- Ca2SiSe5 (space group Cm, no. 8): r²SCAN softest optical mode frequency at q = 0 (negative if unstable) 54.94 cm⁻¹
- Ir3Mg (space group Cmmm, no. 65): vdW-DF-cx softest optical mode frequency at q = 0 (negative if unstable) 66.07 cm⁻¹
- SrAlLaIn (space group P4mm): PBEsol softest optical mode frequency at q = 0 (negative if unstable) 84.07 cm⁻¹
- FeCd2Ag (space group P4/mmm, no. 123), biaxially strained by +1% in the (001) plane: r²SCAN (remark: doubtful: the differences between the cells may be largely numerical noise or rounding) softest optical mode frequency at q = 0 (negative if unstable) 70.41 cm⁻¹